First-principles data

We ran rev-vdW-DF2 on the reaction cyclo[C(C)CCCCHCH]* → CC(C)CHCHCC* on Ru(10-15) (remark: not checked against measurements) and found that its reaction energy for separately adsorbed reactants and products is -0.89 eV.
When the reaction O-H* + Hf(NMe2)4 → O-Hf(NMe2)3* + HNMe2 (Hf(NMe2)4 = tetrakis(dimethylamido)hafnium) at a full inhibitor layer of hexamethyldisilazane (bound by SiMe3(NHSiMe3) + H* → SiC3H9* + SiC3H11N; 2.5 per nm²), less one molecule per cell, on amorphous HfO2 with 6.7 OH per nm² (1.19 nm² cell) is calculated with r²SCAN+rVV10 (remark: not checked against measurements; one patch of a glass that a learned potential made), the ΔE, separated reactants → adsorbed products is -1.58 eV.
We ran PBE0-D3(BJ) on r²SCAN+rVV10 geometries on the reaction Si-CH3 + HCl → Si-Cl + CH4 of one molecule with one Si-CH3 bond in organosilicate glass (SiCOH) with two methyl groups to three Si (modelled as Si27C18O45H54) (at one 1.84 Å bond picked as typical, with the attacked Si bonded to 3 O and 1 C, and the leaving C to 3 H and 1 Si at angles of 111°, 111° and 111° to the bond) (remark: the same calculation in r2SCAN+rVV10 missed its lab check on reaction energies; the glass is a bond-switching model) and found that its E_products − E_reactants (free molecule and empty glass as reactants, byproduct removed to the gas phase) is -1.03 eV.
We ran rev-vdW-DF2 on the reaction Ti(CH3)2(Cp)* → Ti(CH3)(Cp)* + CH3* on N/Ti-terminated TiN(100) (remark: this method puts whole depositions too far uphill) and found that its reaction energy for separately adsorbed reactants and products is 0.66 eV.
When the formation of Al(Cp)* and N(CH₃)₂* from Al(N(CH₃)₂)(Cp)* over the mixed Al/Ni-terminated (110) facet of NiAl is calculated with RPBE//rev-vdW-DF2 (remark: this method puts whole depositions too far uphill), the reaction energy for separately adsorbed reactants and products is 0.17 eV.
When the reaction O-H* + Ru(C6H6)(chd) → O-Ru(chd)(C6H6·H)* (Ru(C6H6)(chd) = (benzene)(1,3-cyclohexadiene)ruthenium) on amorphous TiO₂ with 4.1 OH/nm² (simulation cell cross-section 1.46 nm²) is calculated with rev-vdW-DF2//r²SCAN+rVV10 (remark: not checked against measurements; one patch of a glass that a learned potential made), the ΔE_rxn (separated reactants → adsorbed products, surface annealed) is -0.84 eV.
We ran HSE06-D3(BJ)//r²SCAN+rVV10 on the reaction H(g) + F* → HF(g) (abstraction by a radical) at a surface Si atom at a step's edge on 4H-SiC(000-1) with bilayer-height steps and H termination away from the reaction site (H* on an Si next to the site, 2.62 nm² cell) (remark: not checked against measurements) and found that its reaction energy from separated reactants to separated products is 0.69 eV.
We ran optB88-vdW//rev-vdW-DF2 on the reaction HCHO* → HCO* + H* on Sc/Si-terminated ScSi(010) (axes c < a < b) (remark: not checked against measurements; the program warned about an electronic state) and found that its reaction energy for separately adsorbed reactants and products is 0.07 eV.
We ran optB88-vdW//r²SCAN+rVV10 on the reaction Zr(NMe2)4 → ZrC8H24N4* (in which the surface's N-Si bond parts; Zr(NMe2)4 = tetrakis(dimethylamido)zirconium) on amorphous Si3N4 with 4.3 NH2 and 4.3 NH per nm² (1.16 nm² cell) (remark: not checked against measurements; its edge-sharing tetrahedra may be unusually reactive; one patch of a glass that a learned potential made; other bonds change too; the slab has a lower form) and found that its ΔE_rxn (separated reactants → adsorbed products, surface annealed) is -2.14 eV.
When the reaction CCHCHCHCHO* → CCHCHCHCO* + H* on Ni(111) is calculated with rev-vdW-DF2 (remark: not checked against measurements), the reaction energy for separately adsorbed reactants and products is -0.30 eV.
We ran optB88-vdW//r²SCAN+rVV10 on the reaction Hf(NMe2)4 → C8H23HfN4* + H* (by C-H scission; Hf(NMe2)4 = tetrakis(dimethylamido)hafnium) at a full inhibitor layer of ethanol (bound by EtOH → C2H5O* + ½ H2; 5.4 per nm²) on clean Co(0001) (simulation cell cross-section 1.47 nm²) (remark: not checked against measurements; the inhibitors move aside, over an unknown barrier) and found that its ΔE, separated reactants → adsorbed products is 0.75 eV.
When the reaction [CH3O]* + Hf(NMe2)4 → NMe2* + [CH3O]Hf(NMe2)3 (Hf(NMe2)4 = tetrakis(dimethylamido)hafnium) at a full inhibitor layer of trimethoxy(propyl)silane (bound by Si(nPr)(OMe)3 → SiC5H13O2* + CH3O*; 1.3 per nm²) on clean C54-TiSi₂(001) (simulation cell cross-section 1.57 nm²) is calculated with rev-vdW-DF2//r²SCAN+rVV10 (remark: not checked against measurements; the separated products may be too high; the slab has a lower form), the reaction energy from the separated reactants to the separated products is 0.31 eV.
When the reaction SiH2CH3* → CH3* + SiH2* on Si-terminated PtSi(011) (axes b < a < c) is calculated with optB88-vdW//rev-vdW-DF2 (remark: not checked against measurements), the reaction energy for separately adsorbed reactants and products is -0.26 eV.
When the reaction O-[C6H11]* + Ru(EtCp)2 → O-Ru(EtCp)* + [C6H11]EtCp (Ru(EtCp)2 = bis(ethylcyclopentadienyl)ruthenium) at a full inhibitor layer of 3-hexyne (bound by hexyne + H* → C6H11*; 3.0 per nm²), less one molecule per cell, on hydroxylated monoclinic ZrO₂(-111) with 4.5 bridging OH nm⁻² (simulation cell cross-section 1.33 nm²) is calculated with ωB97M-V//r²SCAN+rVV10 (remark: not checked against measurements; other bonds change too; the reference layer relaxed to a lower form), the ΔE, separated reactants → adsorbed products is 1.94 eV.
When the reaction O-H* + Ru(tmm)(CO)3 → O-Ru(CO)3(tmm·H)* (Ru(tmm)(CO)3 = tricarbonyl(trimethylenemethane)ruthenium) at a full inhibitor layer of tris(dimethylamino)(methyl)silane (bound by SiMe(NMe2)3 + H* → SiC5H15N2* + C2H7N; 1.4 per nm²) on amorphous SiO₂ with 4.1 OH/nm² (simulation cell cross-section 1.45 nm²) is calculated with r²SCAN+rVV10 (remark: not checked against measurements; one patch of a glass that a learned potential made; the slab has a lower form), the ΔE, separated reactants → adsorbed products is -0.25 eV.
We ran optB88-vdW//rev-vdW-DF2 on the AlH₂Br* → AlHBr* + H* step on the Al-terminated γ-TiAl(110) slab (remark: this method puts whole depositions too far uphill; a bond is so stretched that an adsorbate may be little more than its pieces) and found that its reaction energy for separately adsorbed reactants and products is -0.26 eV.